First-principles data

hexagonal WC (11-20) on an α-SeO2 (100) substrate by r²SCAN+rVV10 (remark: this method failed a lab check: work of separation) -> work of separation (WoS) 1.53 J/m²
orthorhombic InS (101) grown on rhombohedral Ba3Nb2O8 (0001) by r²SCAN+rVV10 with HSE06 band edges -> Ev(InS) - Ev(Ba3Nb2O8) 3.08 eV, Ec(InS) - Ec(Ba3Nb2O8) -1.22 eV
cubic InSb (110) on a TiO2 (110) (P42/mnm) substrate by r²SCAN+rVV10 -> work of separation (WoS) 0.671 J/m², minimum atom–atom distance between film and substrate 2.27 angstrom, potential step due to the interface dipole -0.574 eV
Au (111) deposited on Ti-terminated Ti3SiC2 (0001) by r²SCAN+rVV10 -> interfacial cleavage energy 4.37 J/m², work of adhesion (lesser of the work of separation and twice the metal surface energy) 2.45 J/m², Young's contact angle 0 °, film–substrate separation 2.23 angstrom
TiSi2 (111) (Fddd) on a tetragonal BaTe2 (100) substrate by r²SCAN+rVV10 (remark: this method failed a lab check: work of separation) -> work of separation (WoS) 0.751 J/m²
CuZr/ZrO2 gate stack by r²SCAN with HSE06 band edges (remark: a learned potential made the glass; doubtful) -> φBp 4.10 eV
tetragonal Zr2Ni (101) on a cubic antiperovskite K3OI (100) substrate by r²SCAN+rVV10 (remark: this method failed a lab check: work of separation) -> work of separation (WoS) 1.96 J/m²
film of Au on InAs (110) by r²SCAN with HSE06 band edges (remark: this method failed a lab check: a barrier's change between two contacts on one III–V crystal; this method failed a lab check: a barrier's change between two nitrides or other such compounds on Si or Ge) -> φBn -0.257 eV, φBp 0.506 eV [measured: Au on InAs: Schottky barrier for holes = 0.47 eV (interface Fermi level above valence-band maximum)]